According to LAK, YLaGe2 [Amm2] has a near-Fermi-level density of states (DOS, window half-width ≈ 0.2 eV) of 0.592 states/eV per atom and an average Fermi velocity of 3.945 10⁵ m/s.
According to HISS, Sn8CuCo [C222] has a near-Fermi-level density of states (DOS, window half-width ≈ 0.2 eV) of 0.287 states/eV per atom.
According to r2SCAN+SOC, Al4NbTi [Amm2] has a near-Fermi-level density of states (DOS, window half-width ≈ 0.2 eV) of 0.387 states/eV per atom.
According to HISS, AuFe4Zr [F-43m] (-1% isotropic strain within the (001) plane) has a near-Fermi-level density of states (DOS, window half-width ≈ 0.2 eV) of 0.397 states/eV per atom, a spin polarization near the Fermi level of 15.97 %, a largest single-site spin moment (m_max) of 3.107 Bohr magnetons, a strain energy per atom of 1.648 meV per atom and an average in-plane stress (σxx + σyy)/2 (tensile > 0) of -2.099 GPa.
At the vdW-DF-C09 level, NiCu2 [I4/mmm] shows a near-Fermi-level density of states (DOS, window half-width ≈ 0.2 eV) of 0.659 states/eV per atom and an average Fermi velocity of 4.514 10⁵ m/s.
At the HSE06 level, ZrVCN [I41md] (in the VNbCN lattice) shows a near-Fermi-level density of states (DOS, window half-width ≈ 0.2 eV) of 0.398 states/eV per atom.
According to LDA (VWN), Pt2TiSe6 [P-3m1] has a near-Fermi-level density of states (DOS, window half-width ≈ 0.2 eV) of 0.247 states/eV per atom.
According to r2SCAN, PbSnSr2Si [Pm] (-2.4% isotropic strain within the (010) plane) has a near-Fermi-level density of states (DOS, window half-width ≈ 0.2 eV) of 0.304 states/eV per atom, a strain energy per atom of 10.70 meV per atom and an average in-plane stress (σxx + σyy)/2 (tensile > 0) of -2.379 GPa.